{"formula": "Ga3GeCN3", "sg": "Pm, No. 6", "case": "at 4.5 GPa", "xc": "DFT (r2SCAN)", "longest N–neighbour distance in the first coordination sphere [Å]": 1.965, "volume strain ε_V [%]": -2.198}
{"formula": "Ca4AsSbO", "sg": "I4mm, No. 107", "case": "+1.6% biaxial strain in the (100) plane, other dimensions held", "xc": "evGW@r2SCAN", "remark": "doubtful: differences from other cells or methods may come from unequal k-meshes, smearings or other settings", "theoretical bandgap energy [eV]": 2.67}